We ran r²SCAN on r²SCAN+rVV10 geometries on a slab model of the monoclinic ZrO2 (-111) surface (P21/c, free-standing, 6 cation layers) (2 Zr of the second cation layer replaced by Nd, with 1 O vacancy, per 44 Å² cell, no adsorbates) (remark: the same calculation in r2SCAN+rVV10 missed its lab check; includes a move of the O vacancy to the surface) and found that its energy of segregation from the centre of the film (negative if favourable) is -0.416 eV per Nd.
When a free-standing (001) film of 6 cation layers cut from polar orthorhombic (Pca21) Hf0.5Zr0.5O2 (polar axis c, Hf and Zr in alternate planes, 1×2 cell, with 2 × (OH⁻ added on the positive face and H⁺ added on the negative face), doped with 2 Nd for Hf and 1 O vacancy per 53 Å² cell, dopants in the outermost cation layer at the polarization's positive face) is calculated with one-shot HSE06 on r²SCAN+rVV10 orbitals and geometries (remark: the same calculation in r2SCAN+rVV10 missed its lab check; includes a lasting rearrangement of the host; the doped film is only metastable with the dopants in the middle; includes a rearrangement of a face with the dopants in the middle), the energy of segregation from the centre of the film (negative if favourable) is -0.495 eV per Nd.